First-principles data

When Zn2SnSiAsP3 (space group P1) is calculated with HSE06, the computed band gap is 1.9 eV.
We ran revTPSS on tetragonal Pt₂FeMg (space group P4/mmm) (+1% biaxial strain in the (001) plane, other dimensions held) and found that its net magnetic moment is 0.9 μB per atom.
When cubic CoMn₂Ge (space group F4̄3m) is calculated with r2SCAN (remark: doubtful: the run may have ended in a false, metastable or unconverged electronic or spin state; without LO-TO splitting), the highest zone-center phonon frequency is 271 cm⁻¹.
When hexagonal Ga₅C₃N (space group P6₃mc) (on the lattice of Al5C3N) is calculated with GW (G0W0 from HSE06), the computed band gap is 1.7 eV.
When tetragonal ordered Sn₀.₂₅Ge₀.₇₅ (space group P4̄m2) (-0.5% biaxial strain in the (001) plane) is calculated with r2SCAN, the volume is 26 Å³ per atom.
When rhombohedral Zn₃Mg₂S₃Te₂ (space group R3m) is calculated with r2SCAN+rVV10, the volume is 24 Å³ per atom.
We ran LDA on monoclinic In₂HgSe₂Te₂ (space group C2) (remark: without LO-TO splitting) and found that its highest zone-center phonon frequency is 203 cm⁻¹.
When TlMnF6 (space group R-3) (on the lattice of TlCoF6) is calculated with PBEsol+DMFT (remark: doubtful: the result may owe much to the strain of another method's geometry), the computed band gap is 0.0 eV.
When orthorhombic CoGe (space group Pnma) (-2% biaxial strain in the (010) plane) is calculated with PBEsol, the volume is 13 Å³ per atom.
We ran r2SCAN on tetragonal BiLaO₂Se (space group I4mm) (on the lattice of LaBiO2Te) and found that its lowest optical phonon at the zone centre (negative if imaginary) is 42.75 cm⁻¹.
When rhombohedral Ta₂CAs (space group R3m) is calculated with PET-MAD-S 1.6 (machine-learned potential), the lowest optical phonon at the zone centre (negative if imaginary) is 119.6 cm⁻¹.
When HfZr5In3N3 (space group Cm) is calculated with r2SCAN, the lowest optical phonon at the zone centre (negative if imaginary) is 81.89 cm⁻¹.